DFT results

Q: What does RPBE on r²SCAN geometries give for Pt migration by the vacancy mechanism in ZrN (space group Fm-3m) (on N's site, paired with a vacancy of N) (remark: not checked against measurements)?
A: The vacancy–solute binding energy, positive for attraction is 0.02 eV.

Task: estimate the PBEsol on r²SCAN geometries result for vacancy-assisted W migration in NiSi (space group Pnma) (substitutional on the Ni site, paired with a Ni vacancy, b < a < c setting) (remark: not checked against measurements).
Answer: vacancy–solute binding energy, positive for attraction 0.10 eV